Compound; Case; Theory; Remark; log10(k_d/s⁻¹) for desorption at 200 °C; log10(k_d/s⁻¹) for desorption at 300 °C; log10(k_d/s⁻¹) for desorption at 400 °C
SiF2I2/δ-Ni2Si(100) (Ni-terminated, axes b < a < c); -; detailed balance with unit sticking on rev-vdW-DF2; this method missed its lab check on binding energies; 2.6; 5.1; 6.8
atomic Cl adsorbed on Mo/N-terminated β-Mo2N(001); -; detailed balance with unit sticking on rev-vdW-DF2; this method missed its lab check on binding energies; -30.5; -22.7; -17.3
WO2Cl/t-WSi2(112) (Si-terminated); -; detailed balance with unit sticking on RPBE//rev-vdW-DF2; the same calculation in rev-vdW-DF2 missed its lab check on binding energies; -18.0; -11.6; -7.1
SiCl(CH3)3 adsorbed on the Co (0001) facet; -; detailed balance with unit sticking on r2SCAN+rVV10//rev-vdW-DF2; the same calculation in rev-vdW-DF2 missed its lab check on binding energies; 9.5; 10.5; 11.2
HCHO–ScSi(010) adsorption system (scandium/silicon surface termination, Miller indices in the c < a < b setting); -; detailed balance with unit sticking on r2SCAN+rVV10//rev-vdW-DF2; the same calculation in rev-vdW-DF2 missed its lab check on binding energies; -7.3; -3.1; -0.2
Al(CH3)3 adsorbed on the Ru (10-15) facet; -; detailed balance with unit sticking on RPBE//rev-vdW-DF2; "the same calculation in rev-vdW-DF2 missed its lab check on binding energies; some starts fell apart, so it may be short-lived"; 1.7; 4.5; 6.3
H2O2 adsorbed on the Ir (111) facet; -; detailed balance with unit sticking on rev-vdW-DF2; this method missed its lab check on binding energies; 9.1; 10.2; 10.9
I2 adsorbed on the (111) facet of CoSi2 with Si as the terminating layer; -; detailed balance with unit sticking on rev-vdW-DF2; "this method missed its lab check on binding energies; some starts fell apart, so it may be short-lived"; 4.1; 6.0; 7.4
atomic F adsorbed on Rh(111); -; detailed balance with unit sticking on r2SCAN+rVV10//rev-vdW-DF2; "the same calculation in rev-vdW-DF2 missed its lab check on binding energies; the slab's lower magnetic state isn't used"; -25.2; -18.3; -13.5
CH3CH2CH3 adsorbed on the Mo (321) facet; -; detailed balance with unit sticking on optB88-vdW//rev-vdW-DF2; the same calculation in rev-vdW-DF2 missed its lab check on binding energies; 10.9; 11.8; 12.4
SiH2I2 on the Mo/Si-terminated (110) surface of tetragonal MoSi2; -; detailed balance with unit sticking on rev-vdW-DF2; this method missed its lab check on binding energies; -13.0; -7.8; -4.2
Ta((CH3)3CN)(N(CH3)2)3 adsorbed on N-terminated ε-TaN(10-11); -; detailed balance with unit sticking on optB88-vdW//rev-vdW-DF2; "the same calculation in rev-vdW-DF2 missed its lab check on binding energies; some starts fell apart, so it may be short-lived"; -22.0; -14.2; -8.8
SiCl3CH3 adsorbed on Si-terminated HfSi(210) (axes b < c < a); -; detailed balance with unit sticking on r2SCAN+rVV10//rev-vdW-DF2; the same calculation in rev-vdW-DF2 missed its lab check on binding energies; 8.9; 10.1; 10.9
HN(CH3)2 adsorbed on C49 TiSi2(021) with Si termination (a < c < b setting); -; detailed balance with unit sticking on rev-vdW-DF2; this method missed its lab check on binding energies; 5.9; 7.8; 9.0
Co(tmeda)Cl2 adsorbed on Co/Si-terminated CoSi(100); tmeda: tetramethylethylenediamine; detailed balance with unit sticking on rev-vdW-DF2; this method missed its lab check on binding energies; -17.7; -11.0; -6.3
Al(CH3)2F adsorbed on the (100) facet of RuAl with Al as the terminating layer; -; detailed balance with unit sticking on rev-vdW-DF2; this method missed its lab check on binding energies; -0.9; 2.5; 4.8